gas-phase reaction Hf(CH3)2Cp2 + Si(OH)(OSiH3)3 → Hf(CH3)Cp2(OH) + Si(CH3)(OSiH3)3, second reactant: a molecular model of a lone silanol; surface modeled: silica / ωB97X-D3(BJ) / activation entropy at 298 K and 1 bar relative to the separated reactants on the singlet surface: -270.6 J/(mol K) / zero-point vibrational energy contribution to the enthalpy of activation from separated reactants along the singlet path: 17.7 kJ/mol
gas-phase protolysis Rh(acac)(cod) + HCl → Rh(cod)Cl + Hacac, Hacac: acetylacetone (enol), acac: acetylacetonate, cod: 1,5-cyclooctadiene / ωB97X-D3(BJ) / activation entropy at 298 K and 1 bar relative to the separated reactants on the singlet surface: -145.2 J/(mol K) / zero-point vibrational energy contribution to the enthalpy of activation from separated reactants along the singlet path: -0.3 kJ/mol
gas-phase reaction CoCp(CO) + Si(CH3)(OSiH3)3 → Co(Si(OSiH3)3)(CH3)Cp(CO), second reactant: a molecular model of a methyl; surface modeled: a low-k organosilicate / ωB97X-D3(BJ) (remark: another of the model's groups binds in the highest saddle, which may lie too low) / activation entropy at 298 K and 1 bar relative to the separated reactants on the singlet surface: -237.1 J/(mol K) / zero-point vibrational energy contribution to the enthalpy of activation from separated reactants along the singlet path: 9.0 kJ/mol
oxidative addition (OA) reaction between gaseous Ru(dmbd)(CO)2 and CH3CH2I that produces gaseous Ru(C2H5)(dmbd)I(CO)2, dmbd: 2,3-dimethylbutadiene / ωB97X-D3(BJ) / activation entropy at 298 K and 1 bar relative to the separated reactants on the singlet surface: -198.7 J/(mol K) / zero-point vibrational energy contribution to the enthalpy of activation from separated reactants along the singlet path: 2.3 kJ/mol
the gas-phase ligand exchange Ru(C2H5)Cp(CO)2 + AlI3 → RuCpI(CO)2 + Al(C2H5)I2 / ωB97X-D3(BJ) / activation entropy at 298 K and 1 bar relative to the separated reactants on the singlet surface: -190.3 J/(mol K) / zero-point vibrational energy contribution to the enthalpy of activation from separated reactants along the singlet path: -2.2 kJ/mol
the gas-phase silylation SiH2Cl2 + SiH4 → SiH3SiH2Cl + HCl / ωB97X-D3(BJ) / activation entropy at 298 K and 1 bar relative to the separated reactants on the singlet surface: -133.1 J/(mol K) / zero-point vibrational energy contribution to the enthalpy of activation from separated reactants along the singlet path: -0.6 kJ/mol
WOCl4 + SiHCl3 → WO(SiCl3)Cl3 + HCl (silylation, gas phase) / ωB97X-D3(BJ) / activation entropy at 298 K and 1 bar relative to the separated reactants on the singlet surface: -170.8 J/(mol K) / zero-point vibrational energy contribution to the enthalpy of activation from separated reactants along the singlet path: -4.6 kJ/mol
gas-phase protolysis Ni(CH2CHCH2)Cp + HCOOH → Ni(CH2CHCH2)(HCOO) + CpH / ωB97X-D3(BJ) / activation entropy at 298 K and 1 bar relative to the separated reactants on the singlet surface: -173.3 J/(mol K) / zero-point vibrational energy contribution to the enthalpy of activation from separated reactants along the singlet path: -10.5 kJ/mol
gas-phase abstraction Ru(EtCp)(dmpd) + CH3 → Ru(cyclo[C(CH2CH2)CHCHCHCH])(dmpd) + CH4, dmpd: 2,4-dimethylpentadienyl / ωB97X-D3(BJ) / activation entropy at 298 K and 1 bar relative to the separated reactants on the doublet surface: -145.2 J/(mol K) / ZPE(TS) − ΣZPE(isolated reactants) for the doublet path: -3.1 kJ/mol
gas-phase reaction SiCl(CH3)3 + SiH3OSiOSiH3 → Si(CH3)3(SiCl(OSiH3)2), second reactant: a molecular model of a twofold Si, which is a silylene; surface modeled: silica / ωB97X-D3(BJ) / activation entropy at 298 K and 1 bar relative to the separated reactants on the singlet surface: -180.8 J/(mol K) / zero-point vibrational energy contribution to the enthalpy of activation from separated reactants along the singlet path: 3.6 kJ/mol
abstraction ScCl3(g) + CH3(g) → ScCl2(g) + CH3Cl(g) / ωB97X-D3(BJ) / activation entropy at 298 K and 1 bar relative to the separated reactants on the doublet surface: -119.3 J/(mol K) / ZPE(TS) − ΣZPE(isolated reactants) for the doublet path: 12.5 kJ/mol
gas-phase reaction HF + Si(NH2)3 → H + SiF(NH2)3, second reactant: a molecular model of a K centre, which is a threefold Si with an unpaired electron; surface modeled: silicon nitride / ωB97X-D3(BJ) / activation entropy at 298 K and 1 bar relative to the separated reactants on the doublet surface: -151.3 J/(mol K) / ZPE(TS) − ΣZPE(isolated reactants) for the doublet path: -1.3 kJ/mol
bimolecular oxidative-addition reaction between Ru(C6H6)(g) and H2O(g) producing RuH(C6H6)(OH)(g) / ωB97X-D3(BJ) (ωB97X-V for some structures) / ΔS‡ for the triplet channel referenced to the isolated reactants (T = 298 K, p = 1 bar): -119.0 J/(mol K) / zero-point energy contribution to the activation enthalpy relative to the separated reactants on the triplet pathway: -5.2 kJ/mol
TaCl5 + SiH4 → Ta(SiH3)Cl4 + HCl (silylation, gas phase) / ωB97X-D3(BJ) / activation entropy at 298 K and 1 bar relative to the separated reactants on the singlet surface: -128.8 J/(mol K) / zero-point vibrational energy contribution to the enthalpy of activation from separated reactants along the singlet path: -1.4 kJ/mol
the gas-phase protolysis CoCp(CO)2 + HCl → CoCl(CO)2 + CpH / ωB97X-D3(BJ) / ΔS‡ for the triplet channel referenced to the isolated reactants (T = 298 K, p = 1 bar): -120.1 J/(mol K) / zero-point energy contribution to the activation enthalpy relative to the separated reactants on the triplet pathway: -9.3 kJ/mol
gas-phase reaction MoF6 + cyclo[NHSiH2NHSiH2] → Mo(NHSiH2NHSiH2F)F5, second reactant: a molecular model of a silazane ring of two Si; surface modeled: silicon nitride / ωB97X-D3(BJ) (remark: a structure keeps a stray imaginary mode) / activation entropy at 298 K and 1 bar relative to the separated reactants on the singlet surface: -185.4 J/(mol K) / zero-point vibrational energy contribution to the enthalpy of activation from separated reactants along the singlet path: 12.3 kJ/mol
abstraction SiHCl3(g) + CH3(g) → SiCl3(g) + CH4(g) / ωB97X-D3(BJ) / activation entropy at 298 K and 1 bar relative to the separated reactants on the doublet surface: -117.1 J/(mol K) / ZPE(TS) − ΣZPE(isolated reactants) for the doublet path: 0.4 kJ/mol
gas-phase reaction HCl + Si(OCH3)(OSiH3)3 → Si(OH)(OSiH3)3 + CH3Cl, second reactant: a molecular model of a methoxy group; surface modeled: silica / ωB97X-D3(BJ) / activation entropy at 298 K and 1 bar relative to the separated reactants on the singlet surface: -157.1 J/(mol K) / zero-point vibrational energy contribution to the enthalpy of activation from separated reactants along the singlet path: 5.8 kJ/mol
the gas-phase abstraction Cu(iPr-amd) + OH → Cu(CH3CH(CH2)NC(CH3)NCH(CH3)CH3) + H2O, iPr-amd: N,N'-diisopropylacetamidinate / ωB97X-D3(BJ) / activation entropy at 298 K and 1 bar relative to the separated reactants on the doublet surface: -160.0 J/(mol K) / ZPE(TS) − ΣZPE(isolated reactants) for the doublet path: -3.7 kJ/mol
gas-phase reaction of TiCl4 with HN(CH3)2 to form Ti(N(CH3)2)Cl3 by proton transfer and HCl elimination / ωB97X-D3(BJ) / activation entropy at 298 K and 1 bar relative to the separated reactants on the singlet surface: -152.1 J/(mol K) / zero-point vibrational energy contribution to the enthalpy of activation from separated reactants along the singlet path: -12.4 kJ/mol
gas-phase reaction Al(CH3)3 + SiH(NH2)3 → AlH(CH3)2 + Si(CH3)(NH2)3, second reactant: a molecular model of a hydride on nitride; surface modeled: silicon nitride / ωB97X-D3(BJ) (remark: another of the model's groups binds in the highest saddle, which may lie too low) / activation entropy at 298 K and 1 bar relative to the separated reactants on the singlet surface: -206.6 J/(mol K) / zero-point vibrational energy contribution to the enthalpy of activation from separated reactants along the singlet path: 14.5 kJ/mol
gas-phase reaction between SiH3N(CH3)2 and atomic H yielding SiH3N(CH2)(CH3) and H2 by abstraction / ωB97X-D3(BJ) / activation entropy at 298 K and 1 bar relative to the separated reactants on the doublet surface: -91.2 J/(mol K) / ZPE(TS) − ΣZPE(isolated reactants) for the doublet path: -6.1 kJ/mol
gas-phase reaction SiCl3(CH2CH2CH3) + Si(OSiH3)3 → SiCl2(CH2CH2CH3) + SiCl(OSiH3)3, second reactant: a molecular model of an E′ centre, which is a threefold Si with an unpaired electron; surface modeled: silica / ωB97X-D3(BJ) / activation entropy at 298 K and 1 bar relative to the separated reactants on the doublet surface: -226.5 J/(mol K) / ZPE(TS) − ΣZPE(isolated reactants) for the doublet path: 6.1 kJ/mol
gas-phase ligand exchange Pt(CH3)2(cod) + SiH2Cl2 → Pt(CH3)(cod)Cl + SiH2ClCH3, cod: 1,5-cyclooctadiene / ωB97X-D3(BJ) / activation entropy at 298 K and 1 bar relative to the separated reactants on the singlet surface: -197.5 J/(mol K) / zero-point vibrational energy contribution to the enthalpy of activation from separated reactants along the singlet path: 8.2 kJ/mol